Simulation summary

formula	system	functional	remark	bond length H-Ge (at the defect, 64-site cell, one k-point) [Å]	mean distance from P to 3 Ge neighbours (for the defect's P, 64-site cell, one k-point) [Å]
Ge	interstitial H atom paired with a P substitutional, trigonal C_3v center with net charge 0, cell parameters taken from experiment	HSE06	the structure may be metastable in r2SCAN	1.605	2.377